Calculated properties

DFT-HSE06 gives the (0 1 0) facet of Ag3 W5 in Immm, orthorhombic (11.3 Å slab) a density of states within about 0.2 eV of the Fermi energy of 0.662 states/eV per atom. DFT-PBEsol predicts that the (0 0 1) facet of Cu4 Si2 Y3 in C2/m, monoclinic (7.7 Å slab) has a density of states within about 0.2 eV of the Fermi energy of 0.534 states/eV per atom. AM05 predicts that the (10-11) surface of Cu3Si2 in R-3m (9.3 Å film) has a density of states within about 0.2 eV of the Fermi energy of 0.313 states/eV per atom. DFT-PBEsol gives the (10$\bar{1}$1) facet of Co6 Ti7 in R$\bar{3}$m, rhombohedral (4.2 Å slab) a density of states within about 0.2 eV of the Fermi energy of 1.369 states/eV per atom, a spin polarisation in the vicinity of the Fermi level of -4.37 % and a largest local spin magnetic moment μ$_{spin}$ of 0.793 Bohr magnetons.